heavily Te-doped Si<sub>3</sub>Ge (P-4m2) with 2.08% substitution on the Ge sublattice (2.5×10²⁰ cm⁻³), ordered alloy, periodically repeated neutral dopants, lattice constants fixed at the undoped r2SCAN values, no SOC; r2SCAN (remark: the same calculation in HSE06 missed its lab check; the mass is rough, as the band is strongly mixed; the sampled k-points may miss some valleys); electron optical effective mass 0.476 m₀; unscreened plasma frequency 1.21 eV
Bi-doped 3C-SiC (F-43m) with 6.25% of the C sites substituted (3.0×10²¹ cm⁻³), periodic charge-neutral doping, pristine r2SCAN lattice constants, SOC not included; LAK on r²SCAN geometries (remark: the same calculation in HSE06 missed its lab check; the mass is rough, as the band is strongly mixed); electron optical effective mass 0.386 m₀; unscreened plasma frequency 3.29 eV
bulk InP (F-43m) in which 3.12% of the indium sites are occupied by silicon (impurity density 6.1×10²⁰ cm⁻³), ordered neutral dopants, r2SCAN+rVV10 lattice parameters of the pristine host, spin-orbit coupling neglected; TASK on r²SCAN geometries (remark: the same calculation in HSE06 missed its lab check; the band is ill-defined at some k-points; the sampled k-points may miss some valleys); electron optical effective mass 0.311 m₀; unscreened plasma frequency 1.65 eV
As-doped 3C-SiC (F-43m) with 6.25% of the C sites substituted (3.0×10²¹ cm⁻³), periodic charge-neutral doping, pristine r2SCAN lattice constants, SOC not included; r2SCAN (remark: the same calculation in HSE06 missed its lab check); electron optical effective mass 0.404 m₀; unscreened plasma frequency 3.21 eV